Computed values

Zr7Bi2 (space group P-62m) by r²SCAN => states at Fermi level with spin-orbit coupling 0.72 per eV per atom
tetragonal YBi₂O₄Br (space group P4/mmm) by r²SCAN => quadrupole coupling size (Br) 30.3 MHz, highest NQR line (Br) 15.2 MHz
monoclinic Zr₄NbAl₃ (space group C2/m) by r²SCAN => field gradient Vzz (Nb) -1.29 ×10²¹ V/m², field gradient's asymmetry (Nb) 0.66, quadrupole coupling size (Nb) 9.96 MHz, highest NQR line (Nb) 1.60 MHz
monoclinic Fe₄Sb₃ (space group C2/m) by r²SCAN => states at Fermi level with spin-orbit coupling 0.46 per eV per atom
RbHf2(PO4)3 (space group R-3c) by r²SCAN => mean Bader basin volume (Rb) 26.7 Å³, mean Bader basin volume (Hf) 9.9 Å³, mean Bader basin volume (P) 2.7 Å³, mean Bader basin volume (O) 16.8 Å³
CaGeS2 (space group P21/m) by HSE06 => calculated least direct gap 1.50 eV, calculated band gap with spin-orbit coupling 1.48 eV
trigonal Na₂PaBr₆ (space group P3̄1c) by HSE06 => calculated band gap 3.4 eV
cubic quadruple perovskite CaMn₇O₁₂ by r2SCAN+U => interband ε2 (0.5 eV) 7.7, interband ε2 (0.75 eV) 9.2, interband ε2 (1 eV) 7.8, interband ε2 (1.25 eV) 4.5, interband ε2 (1.5 eV) 2.6, interband ε2 (2 eV) 2.5
monoclinic RbLiZrSe₃ (space group P2₁/m) by r2SCAN+rVV10 => formation energy -1.6 eV per atom
monoclinic Mg₂Pd₄Ga₃ (space group C2/m) by r²SCAN => mean Bader basin volume (Mg) 5.5 Å³, mean Bader basin volume (Pd) 20.9 Å³, mean Bader basin volume (Ga) 15.2 Å³
trigonal K₃Ag₂CdCl₉ (space group P3̄m1) by r2SCAN+rVV10 => wavelength (dip in reflectance) 440 nm, reflectance (dip in reflectance) 1 %
cubic CuMg₃O₄ (space group Pm3̄m) by r²SCAN => states at the Fermi level 0.15 per eV per atom
orthorhombic V₆W₅Al (space group Cmmm) by r²SCAN => nearest neighbours (V–W) 2.62 Å, nearest neighbours (V–Al) 2.68 Å
Sr4Mg3Zn (space group P4/mmm) by r²SCAN => nearest neighbours (Sr–Zn) 3.42 Å, nearest neighbours (Sr–Mg) 3.61 Å
monoclinic Mg₃Mo₂O₈(OH)₂ (space group P2₁/c) by r²SCAN => mean electron effective mass 14.00 electron masses
monoclinic NaTl₂SbCl₆ (space group P2₁/c) by r2SCAN+rVV10 => volume 28 Å³ per atom